Within LDA, the vacancy-ordered double perovskite Rb2ZrCl6 (111) surface (Fm-3m, cubic) (17.5 Å thick) is found to have an ionization energy of 7.10 eV.
the Ta2Co3Cu3 (010) surface (Cm, monoclinic) (3.6 Å thick) was studied in HSE06, where its electronic DOS in a window of about ±0.2 eV centered on the Fermi energy equals 0.165 states/eV per atom, its spin polarization around the Fermi energy equals -36.57 % and its largest local magnetic moment (spin contribution) equals 1.886 Bohr magnetons.